DFT results

According to r2SCAN, anion-substituted WZ Zn$_{0.67}$Mg$_{0.33}$O ([S] = 8.33% of anions) (0 GPa, one Zn$_{32}$Mg$_{16}$O$_{44}$S$_4$ quasirandom supercell, spatially uniform +P to −P switching through P6_3/mmc) (remark: not checked against measurements) has an energy barrier for polarization reversal of 104.0 meV per formula unit, an energy difference between the reversed and initial states at fixed dopant positions of 7.1 meV per formula unit and a half of the polarisation reversal 2P_s along the c-axis of 79.8 μC cm⁻².

According to HSE06, a vacant O site near the interface of orthorhombic-phase Hf$_{0.5}$Zr$_{0.5}$O$_2$(100) on amorphous Al$_2$O$_3$ (site 5.8 Å inside orthorhombic Hf$_{0.5}$Zr$_{0.5}$O$_2$, counted from interface 2, coordinated to 2 Hf and 1 Zr) (remark: one site in one model) has a total spin magnetization in charge state +2 of 0.00 μ_B and a min. Zr-Hf distance across vacancy (charge state +2) of 3.84 Å.